Computed values

## TaSe₃ (Pnma)
r2SCAN, from the optical spectrum results
Drude plasma energy ħω_p: 4.83 eV

## CaB2 (P6/mmm)
DFT-PBEsol results
ω_log: 43.0 meV
intrinsic London penetration depth: 57 nm
intrinsic coherence length ξ_0: 24 nm
relative spread of the superconducting gap Δ_k across the Fermi surface: 230 %
λ_ep⟨(ħω)²⟩: 1839 meV²